Calculated properties

intermetallic ZnCdAl [No. 99]
functional: PBE
remark: doubtful
mean Fermi velocity: 10.39 10⁵ m/s

Cd1 Pb1 S1 Te1 [No. 25]
functional: revPBE
mean Fermi velocity: 5.821 10⁵ m/s

ordered In0.5Al0.5Sb [No. 8]
functional: r2SCAN
remark: doubtful
mean Fermi velocity: 8.913 10⁵ m/s

titanium germanide TiGe [No. 194]
functional: PBE
mean Fermi velocity: 3.079 10⁵ m/s